Computed values

Within r2SCAN+rVV10, the reaction MoO2(acac)2 → MoO(acac)2* + O* (MoO2(acac)2 = bis(acetylacetonato)dioxomolybdenum) at a full inhibitor layer of aniline (bound by aniline → C6H6N* + ½ H2; 2.6 per nm²) on bare Mo(110) (1.54 nm² cell) (remark: not checked against measurements) is found to have a reaction energy (from the separated reactants to the adsorbed products) of -1.69 eV.
gaseous CF3OH (name: trifluoromethanol) was studied in CCSD(T)//ωB97X-D3(BJ) (remark: not checked against measurements), where its adiabatic electron affinity (the anion is in loosely held pieces) equals 0.64 eV and its anion vertical detachment energy (the anion is in loosely held pieces) equals 2.90 eV.
Within ωB97M-V//ωB97X-D3(BJ), the gas-phase dissociative electron attachment e⁻ + SiMe2(SMe) → SiMe2 + SMe⁻ (remark: not checked against measurements) is found to have a thermochemical threshold energy at 0 K of 0.76 eV.
Within CCSD(T)//ωB97X-D3(BJ), the gas-phase EI fragmentation pathway InOF + e⁻ → InF + O⁺ + 2e⁻ (remark: not checked against measurements) is found to have a thermochemical threshold energy at 0 K of 15.53 eV.
A surface Ni atom (bonded to 4 Si, and to N of the adsorbate; level with the adsorbate-free surface's top heavy atom) beside adsorbed atomic N on bare Pnma-NiSi(010) (shortest cell edge along b) (coverage 0.89 per nm²) was studied in r2SCAN ΔSCF on r2SCAN+rVV10 geometries (remark: its lab check passed, but had no case like this; the thin slab distorts; the surface is metastable, as it has a lower form; its calibration, in a metal, may not carry over), where its core-level Ni 2p3/2 binding energy (from the Fermi level, calibrated to one measured line) equals 852.72 eV.
Within PBE0-D3(BJ)//ωB97X-D3(BJ), the gas-phase dissociative ionization e⁻ + SnCl3(NH2) → SnCl2(NH2) + Cl⁺ + 2 e⁻ (remark: not checked against measurements) is found to have a thermochemical threshold energy at 0 K of 16.49 eV.
Within PBEsol ΔSCF on r2SCAN+rVV10 geometries, a C atom (in CH3Cl2Si; bonded to 3 H and Si) of reacted SiMeCl3 (split into CH3Cl2Si (on Ni) and Cl (on Al and Ni)) on bare NiAl(110) (coverage 1.08 per nm²) (remark: its lab check passed, but had no case like this; other products may be lower) is found to have a core-level C 1s binding energy (from the Fermi level, calibrated to one measured line) of 284.04 eV.
A Ga atom (bonded to 5 O at 1.89 to 2.10 Å) in a-In–Ga–Zn–O with cation ratio In:Ga:Zn = 4:2:3 (defect-free, quenched sample 5) was studied in HSE06 on r2SCAN geometries (remark: such values missed their lab check; a learned potential made the glass; the sign means little, as η is near 1), where its quadrupole coupling C_Q of ⁷¹Ga equals 8.8 MHz.
non-crystalline ZrN (melt-quenched) was studied in DFT (PBEsol) (remark: a learned potential made the glass), where its density equals 6.40 g/cm³ and its volume change from the Fm-3m crystal with as many atoms (uncertain by 0.5 points or more) equals 15.6 %.
gaseous InCp was studied in ωB97M-V//PBE0-D3(BJ), where its ground-state spin multiplicity equals 1.
A vacancy on the silicon sublattice in low quartz (SiO2) (net spin 1 μB at charge -1 and 0 μB at charge -2, in a metastable form at charge -1) was studied in HISS (remark: one charge is never the lowest (negative U); such values missed their lab check), where its emission width at 0 K (electron capture at charge -1) equals 0.69 eV and its emission width at 0 K (hole capture at charge -2) equals 0.69 eV.
Within r2SCAN+rVV10, the etch step COF2(g) → COF (on 1 Ga and 1 N) + F (on 1 Ga) (COF2 breaking its C-F bond) on (10-10) face of GaN with no preadsorbed species (0.99 nm² cell) (remark: charges from the smooth valence density) is found to have a total Bader charge of the atoms that came from the gas (with the products adsorbed) of -0.47 e.
Within RPBE//rev-vdW-DF2, the dissociation step *CHOH → *CH + *OH on the (0001) facet of Ru (remark: not checked against measurements) is found to have a reaction energy (each species adsorbed separately) of -1.09 eV.
monoclinic HfO2 (P21/c) missing 3.12% of its O atoms, with the resulting vacancies uncompensated (clamped to the polar phase's (111) plane at -2% biaxial strain, in its own lowest orientation, Hf32O62 cell) was studied in DFT (PBEsol) (remark: not checked against measurements; the monoclinic phase is strongly distorted), where its shortest edge of the pseudocubic cell equals 5.020 Å, its middle edge of the pseudocubic cell equals 5.138 Å and its longest edge of the pseudocubic cell equals 5.321 Å.
Within scalar-relativistic Hartree-Fock, a pair of neutral B and Te atoms in vacuum (lowest electronic state found, relative to the separate atoms) (remark: not checked against measurements) is found to have an interaction energy (0.45 Å apart) of 778.0 eV, an interaction energy (0.5 Å apart) of 587.1 eV, an interaction energy (0.6 Å apart) of 340.8 eV, an interaction energy (0.7 Å apart) of 204.9 eV, an interaction energy (0.8 Å apart) of 128.9 eV and an interaction energy (0.9 Å apart) of 84.10 eV.
gaseous Ru(C6H6)2 (name: bis(benzene)ruthenium) was studied in ωB97M-V//ωB97X-D3(BJ), where its C 2p share of the orbital emptied by vertical ionization equals 60 %, its Ru 4d share of the orbital emptied by vertical ionization equals 32 % and its root-mean-square radius of the orbital emptied by vertical ionization equals 2.0 Å.
Within B2GP-PLYP-D3(BJ)//ωB97X-D3(BJ), the gas-phase ion-pair formation e⁻ + SiH2(OMe2) → SiH(OMe2)⁺ + H⁻ + e⁻ (remark: not checked against measurements) is found to have a thermochemical threshold energy at 0 K of 8.55 eV.
a 3-layer stack of BN in Ab Ba Ab stacking (sites lettered from the bottom, anions in capitals) was studied in r2SCAN+rVV10 (remark: not checked against measurements), where its mean electrostatic potential at layer 2's atoms minus layer 1's (from the bottom) equals 23.8 mV, its electron transfer upward from layer 1 to layer 2 equals -0.16 ×10¹² cm⁻², its mean electrostatic potential at layer 3's atoms minus layer 2's (from the bottom) equals -23.8 mV and its electron transfer upward from layer 2 to layer 3 equals 0.16 ×10¹² cm⁻².
Within DFT (PBEsol), Heusler Rh2CuSn (r2SCAN structure) is found to have a ballistic conductance per area (across the (001) plane) of 0.581 ×10¹⁵ S/m², a ballistic conductance per area (across the (110) plane) of 0.532 ×10¹⁵ S/m² and a ballistic conductance per area (across the (111) plane) of 0.551 ×10¹⁵ S/m².
Zirconium substituting for silicon in titanium silicide TiSi2 in Fddd, orthorhombic (with a the shortest axis and c the longest) was studied in RPBE (remark: not checked against measurements), where its formation energy relative to that of Zr's most stable site (extreme Ti-rich limit, where a native defect costs no energy) equals 0.29 eV, its formation energy relative to that of Zr's most stable site (extreme Si-rich limit, where a native defect costs no energy) equals 5.33 eV and its formation energy relative to that of Zr's most stable site (chemical potentials midway between their two extremes) equals 2.81 eV.
Within HSE06-D3//r2SCAN+rVV10, SOCl2 adsorbed on Si(100)-(2×1) with one OH and one H per dimer, all OH on the same side of the row (coverage 0.85 per nm², intact) (remark: not checked against measurements; at best metastable, as a reacted form is lower in r2SCAN+rVV10) is found to have an adsorption energy (negative if bound) of -0.59 eV.
Within DFT (r2SCAN), the Pd-Pb compound Pd5Pb3 in C2/c, monoclinic (r2SCAN structure, axes c < b < a) is found to have a mean Fermi velocity of 4.26 ×10⁵ m/s.
hydroxyl-covered β-Ga2O3(010) (5.8 bridging and 5.8 terminal OH/nm²) after OH-to-Br ligand exchange at 0.7 sites/nm² (1.37 nm² cell) was studied in r2SCAN+rVV10, where its mean Bader charge before the modification (surface Ga bonded to 1 Br of the added atoms) equals 2.00 e, its mean Bader charge after the modification (surface Ga bonded to 1 Br of the added atoms) equals 1.89 e, its mean length of the intact back bonds to O before the modification (surface Ga bonded to 1 Br of the added atoms) equals 1.937 Å and its mean length of the intact back bonds to O after the modification (surface Ga bonded to 1 Br of the added atoms) equals 1.937 Å.
An O atom (bonded to 4 In; 3.56 Å from the defect) at an O vacancy (charge +2; the missing O was bonded to 3 In; nearest metals In at 2.3 Å, In at 2.4 Å, In at 2.5 Å, In at 2.8 Å and Ga at 3.7 Å) in indium gallium oxide (amorphous, 3 In per 1 Ga) was studied in DFT (r2SCAN) (remark: not checked against measurements; a learned potential made the glass; without the cell's charged background, about 0.2 eV higher per unit of positive charge; with the core hole its sign may differ), where its initial-state O 1s binding-energy shift (relative to its element's mean in the defect-free film) equals 0.21 eV and its initial-state O 1s binding-energy shift (relative to the same atom without the defect) equals 0.09 eV.